Calculated properties

Ni3SrO4 [Pm-3n, No. 223] | DFT (r2SCAN) | near-Fermi-level density of states (DOS, window half-width ≈ 0.4 eV) 0.353 states/eV per atom
In3Y9O2 [P-3m1, No. 164], +5.4% shear strain between [11-20] and [1-100] | SOGGA11 | near-Fermi-level density of states (DOS, window half-width ≈ 0.4 eV) 0.800 states/eV per atom
MoWSn2Se8 [P3m1, No. 156], on the lattice of Sn2WMoS8 | rev-vdW-DF2 | near-Fermi-level density of states (DOS, window half-width ≈ 0.4 eV) 0.357 states/eV per atom
Mo2VSn2Te10 [P-3m1, No. 164] | TM | near-Fermi-level density of states (DOS, window half-width ≈ 0.4 eV) 0.839 states/eV per atom | spin polarization near the Fermi level 17.86 % | maximum site-projected spin moment 1.623 μ_B
Hf3GeC2 [P6_3/mmc, No. 194] | BEEF-vdW | near-Fermi-level density of states (DOS, window half-width ≈ 0.4 eV) 0.268 states/eV per atom
Nb11Mo [Immm], on the lattice of V11Mo | r2SCAN+SOC | near-Fermi-level density of states (DOS, window half-width ≈ 0.4 eV) 0.855 states/eV per atom
WHf3Si2C6 [P3m1, No. 156] | DFT (PBEsol) | near-Fermi-level density of states (DOS, window half-width ≈ 0.4 eV) 0.326 states/eV per atom
In4MgLiSr6 [C2/m, No. 12] | hybrid DFT (HSE06) | near-Fermi-level density of states (DOS, window half-width ≈ 0.4 eV) 0.607 states/eV per atom